Within r²SCAN, FeCo₄Ni₂ (Cm, no. 8) is found to have an electronic DOS in a window of about ±0.4 eV centered on the Fermi energy of 0.922 states/eV per atom, a spin polarization near the Fermi level of -70.71 % and a highest spin moment of any atom of 2.761 Bohr magnetons. Within BEEF-vdW, Ca₂AgZn₄Ge₃ (P-4m2, no. 115) is found to have an electronic DOS in a window of about ±0.4 eV centered on the Fermi energy of 0.261 states/eV per atom.